First-principles data

1. Ba2Pt9Al16 (Immm): r²SCAN worst-axis ρ0λ 49.6 ×10⁻¹⁶ Ω m²
2. Ca2MgS3 (P-3m1): r2SCAN with spin–orbit coupling valence-band split-off energy 0.090 eV, valence-band spin splitting 0.00 meV, α (VB spin splitting) 0.00 eV Å, spin-orbit-induced spin splitting in the conduction band 0.00 meV, conduction-band spin-splitting coefficient α 0.00 eV Å
3. LiTlSrCl₄ (No. 11): r2SCAN+rVV10 cell volume per atom 26 A^3/atom
4. NaRuF₆ (No. 148): r2SCAN with spin–orbit coupling magnetocrystalline anisotropy constant -0.28 MJ/m³, magnetocrystalline energy -0.20 meV per magnetic atom
5. InNb(PO₄)₂ (No. 12): r²SCAN P–O nearest-neighbor distance 1.48 Å, Nb–O nearest-neighbor distance 1.94 Å, In–O nearest-neighbor distance 2.87 Å
6. Li₂Cr₂(HPO₄)₃(PO₄) (No. 1): HSE computed bandgap 0.1 eV
7. RaFeTeO₆ (No. 149): r2SCAN+U mh* (ab plane) 4.8 m_0, hole effective mass along the c axis 4.0 m_0
8. La2Ni2O5 (C2/c): r2SCAN+U 44 component of the elastic stiffness tensor in Voigt notation 10.5 GPa, 55 component of the elastic stiffness tensor in Voigt notation 36.2 GPa, 66 component of the elastic stiffness tensor in Voigt notation 68.3 GPa, 15 component of the elastic stiffness tensor in Voigt notation -4.7 GPa, 25 component of the elastic stiffness tensor in Voigt notation 15.1 GPa, 35 component of the elastic stiffness tensor in Voigt notation 18.7 GPa
9. Sc₃ZnGa₃ (No. 12): r²SCAN 11 component of the elastic stiffness tensor in Voigt notation 163 GPa, 12 component of the elastic stiffness tensor in Voigt notation 54.9 GPa, 13 component of the elastic stiffness tensor in Voigt notation 45.3 GPa, 22 component of the elastic stiffness tensor in Voigt notation 151 GPa, 23 component of the elastic stiffness tensor in Voigt notation 58.7 GPa, 33 component of the elastic stiffness tensor in Voigt notation 152 GPa
10. C₁₀H₁₈Al₂N₂O₁₂ (No. 5): r2SCAN+rVV10 hull distance 137 meV/atom, cohesive energy 4.81 eV atom⁻¹, density 1.90 g/cm^3
11. MgRh₆Sb₄ (No. 187): r²SCAN reflectance at 450 nm 48 %, reflectance at 550 nm 48 %, reflectance at 633 nm 48 %, reflectance at 650 nm 49 %
12. CaMn₂SbO₄ (No. 15): r2SCAN+U mean net atomic charge of Ca from Bader analysis 1.56 e, mean net atomic charge of Mn from Bader analysis 1.48 e, mean net atomic charge of Sb from Bader analysis 1.13 e, mean net atomic charge of O from Bader analysis -1.41 e
13. Ag5SeF4 (I4/m): r²SCAN imaginary part of the interband dielectric function at 3 eV 1.6, imaginary part of the interband dielectric function at 5 eV 3.3
14. MnNiIrAl (No. 216): r²SCAN magnetic moment on the manganese atom 3.71 Bohr magnetons, magnetic moment on the nickel atom 0.88 Bohr magnetons, magnetic moment on the iridium atom 0.43 Bohr magnetons
15. Ta₃Nb₄Pd (No. 47): r²SCAN Nb–Pd nearest-neighbor distance 2.78 Å, Ta–Nb nearest-neighbor distance 2.78 Å
16. Ba₃MgPt₂O₉ (No. 194): r²SCAN ΔEf -2.0 eV atom⁻¹